First-principles data

Task: estimate the MACE-MPA-0 (machine-learned potential) result for InSe (space group No. 140) (-2% [001] uniaxial strain).
Answer: average volume per atom 29.1 Å³/atom